Computed values

Mg2CdSb2 (P3m1) was studied in r2SCAN+rVV10, where its Cd-site Vzz equals 0.23 ×10²¹ V/m² and its asymmetry parameter η of the Cd EFG tensor equals 0.00.
Within r2SCAN with HSE06 band edges, F on O's site in GaNbO4 (C2/m) (site 4i at 0.14 0 0.02) (remark: further charges may be stable) is found to have a transition level ε(+/0) measured down from the CBM of 0.88 eV.
Within r2SCAN+rVV10, Cs₂UO₂Br₄ (dicesium uranyl tetrabromide) (P2₁/c) (T/K = 300) is found to have a lattice thermal conductivity along the a axis within a single 100 nm grain of 0.24 W/m-K.
Within r2SCAN with HSE06 band edges, the AlGaN₂(0001)/PdSi interface (remark: this method failed its lab check) is found to have a ΦBn of 2.29 eV and a ΦBp of 1.90 eV.
A Mg-for-Sc substitution (Mg_Sc) in Sc₃GaO₆ (R3̄) (in the growth environment that most promotes this defect) was studied in r2SCAN with HSE06 band edges, where its E_form (EF at midgap) equals 0.19 eV.
Within GW (G₀W₀@HSE06), SrCuAs (P6₃/mmc) is found to have a calculated band gap of 0.8 eV.
BaAu₂Ga (Pnma) was studied in DFT (r2SCAN), where its Au quadrupolar coupling constant CQ (absolute value) equals 416 MHz and its max. NQR freq. (Au) equals 224 MHz.
V₃Te₄Se₂ (C2/m) was studied in r2SCAN + SOC, where its μ_orb of Se (spins ∥ b) equals 0.006 μ_B.
Within r2SCAN+rVV10, R32 Ni₃S₂(101̄1) deposited on Cm B₄C(010) (remark: this method failed a lab check: work of separation) is found to have a work of separation per unit area of 2.76 J/m2.
Within DFT (r2SCAN), Ge₂B₂O₅ (P1) is found to have a Ge root mean square displacement (1D RMSD) at 0 K of 0.043 angstrom, a B root mean square displacement (1D RMSD) at 0 K of 0.052 angstrom and an O root mean square displacement (1D RMSD) at 0 K of 0.056 angstrom.
Mn₂Pd₉Cu (P4/mmm) was studied in r2SCAN + SOC, where its MAE per unit volume equals -0.46 MJ/m³ and its anisotropy energy E_ani equals -0.25 meV per magnetic atom.
A C-for-O substitution (C_O) in B1 baria was studied in hybrid DFT (HSE06) (remark: further charges may be stable), where its transition level ε(4+/2+) measured from the VBM equals 2.16 eV, its transition level ε(4+/2+) measured down from the CBM equals 1.16 eV, its transition level ε(2+/0) measured from the VBM equals 2.17 eV and its transition level ε(2+/0) measured down from the CBM equals 1.16 eV.
Within DFT (r2SCAN), LaAuZn (P6̄m2) is found to have an Au quadrupolar coupling constant CQ (absolute value) of 583 MHz and a max. NQR freq. (Au) of 291 MHz.
F4̄3m SiGe(110) deposited on I4̄2d CuGaSe₂(110) was studied in r2SCAN+rVV10, where its interface dipole potential step equals 0.17 eV.
KBS₂O₈ (P4/ncc) (T/K = 600) was studied in DFT (r2SCAN), where its single-grain lattice thermal conductivity κl (c axis, 100 nm grain) equals 2.4 W/m-K.
amorphous As14Sb10Si9S67 was studied in hybrid DFT (HSE06) (remark: a learned potential made the glass; the network and its density may be an artifact of the potential), where its calculated energy gap excluding band tails equals 2.862 eV.
R3m GeTe(112̄0) on F4̄3m AlSb(110) was studied in r2SCAN+rVV10 with HSE06 band edges (remark: this method missed its lab check), where its hole barrier from the film into the substrate equals 0.41 eV.
The O self-interstitial (Oᵢ) in monoclinic lanthanum orthotantalate (in the growth environment that most promotes this defect) was studied in r2SCAN with HSE06 band edges (remark: further charges may be stable), where its formation energy in the +4 charge state with the Fermi level at the valence band maximum equals -1.55 eV, its formation energy in the +3 charge state with the Fermi level at the valence band maximum equals -0.58 eV, its formation energy in the +2 charge state with the Fermi level at the valence band maximum equals 0.14 eV and its formation energy in the +1 charge state with the Fermi level at the valence band maximum equals 1.05 eV.
LaCo3Sn2 (P63/mmc) was studied in r2SCAN + SOC, where its MAE per unit volume equals -0.55 MJ/m³ and its anisotropy energy E_ani equals -0.13 meV per magnetic atom.
Within DFT (r2SCAN), La₂Pt₅B (I4mm) is found to have a B quadrupolar coupling constant CQ (absolute value) of 0.051 MHz and a max. NQR freq. (B) of 0.026 MHz.
Co₂Ni₅Pd₄ (C2/m) was studied in r2SCAN + SOC, where its orbital magnetic moment of cobalt with spins along [0.12 0 1] equals 0.089 μ_B.
NaBaP₃O₉ (P2₁2₁2₁) (T/K = 600) was studied in DFT (r2SCAN), where its frequency ω at which the normalized cumulative κL of 100 nm grains reaches 90% equals 956 cm-1.
Rb₂CePuSe₄ (P2/m) was studied in r2SCAN+rVV10, where its electron effective mass m* equals 12.00 m0.
Within DFT (r2SCAN), Ba₅Ru₂O₁₀ (P6₃/mmc) is found to have a Curie–Weiss θ of -175 K.